DFT results

Li₂PbGeS₄ in I-42m, temperature: 600, bands: hse06, carriers: holes, doping: 19 by perturbation theory (r2SCAN) -> AMSET input high-frequency relative permittivity 6.8
Ta₂NbAu₂ in I4/mmm by r2SCAN, from the optical spectrum -> intraband plasma energy ħω_p 4.10 eV
K₂MgTe₂ in Ibam by DFT (r2SCAN) -> average volume per atom 37.9 Å3/atom
Ba₄Ti₃O₁₀ in Fmm2 by DFT (r2SCAN) -> net magnetic moment μ 0.00 μ_B/atom